DFT results

crystal & space group & case & method & atomic volume [Å3/atom] \\
\hline
BaNiPb2 & Cmcm & -1% uniaxial strain along [100] & HSE03 & 28 \\